DFT results

## CoRuCuAl2 [#99]
GGA-PBEsol results
volume: 12.2 Å³/atom

## Sc3InO [Pm-3m]
MS1 results
volume: 17.8 Å³/atom

## C4H6N2S4 [#2], at 1 GPa
r2SCAN+D3(BJ) results
volume: 11.9 Å³/atom

## Cs6TeSO8F2 [#216]
PET-OMAD-S (machine-learned potential) results
volume: 24.5 Å³/atom